DFT results

Formula & Space group & Functional & Average volume per atom [Å3/atom] \\
\hline
ordered Sn₀.₄Si₀.₄Ge₀.₂ & No. 160 & GFN1-xTB (tight binding) & 26.5 \\